Calculated properties

Compound & Symmetry & System & Theory & Remark & Surface energy per unit area [J/m2] \\
\hline
(0 0 1)-oriented rutile VO$_2$ surface & - & 7.0 Å thick layer & PBEsol & - & 1.45 \\
(11$\bar{2}$0)-oriented MgS$_2$ surface & R$\bar{3}$m & 7.9 Å thick layer & PBEsol & - & 0.63 \\
(11$\bar{2}$0)-oriented V$_2$GaC MAX phase surface & - & 5.8 Å thick layer & r²SCAN+SOC & doubtful: it includes the strain energy of another functional's geometry & 2.75 \\
FePt3Ni4 & Immm & (010) surface, 9.4 Å film & HSE06 & doubtful: it includes the strain energy of another functional's geometry & 1.88 \\
(1 0 0)-oriented Sr$_2$Ni$_3$ surface & Immm & 4.2 Å thick layer & HSE06 & doubtful: it includes the strain energy of another functional's geometry & 0.83 \\
(10$\bar{1}$0)-oriented NbIr$_3$ surface & P6$_3$/mmc & 9.6 Å thick layer & HSE06 & doubtful: it includes the strain energy of another functional's geometry & 3.30 \\
Mg3N2 & P63/mmc & (10-10) surface, 6.0 Å film & HSE06 & - & 1.33 \\
(0 0 1)-oriented Hf$_2$TiO$_6$ surface & P4$_2$/mnm & 9.4 Å thick layer & r²SCAN+D3(BJ) & - & 2.22 \\